Calculated properties

PtAu5 (No. 189), -1% uniaxial deformation along [1-100] by r²SCAN -> density of electronic states g(E) within roughly 0.2 eV on either side of the Fermi level 0.310 states/eV per atom, σ_uniaxial (tensile > 0) -1.553 GPa
Sr3Ge2O7 (No. 139), +3% uniaxial deformation along [110] by HSE -> calculated E_g (direct) 3.638 eV
V4MoIr5 (No. 123) by r²SCAN -> mass density 15.04 g/cm^3, average distance from each atom to its closest neighbor 2.670 Å, a-axis lattice constant 2.744 Å, unit cell dimension c 18.49 Å, Mo-site bond length averaged over the 12 nearest neighbours 2.750 Å
MgMn2B2 (I4/mmm) by PBEsol+SOC -> density of electronic states g(E) within roughly 0.2 eV on either side of the Fermi level 0.648 states/eV per atom, highest spin moment of any atom 0.501 Bohr magnetons, maximum absolute m_orb over all atomic sites 0.009 Bohr magnetons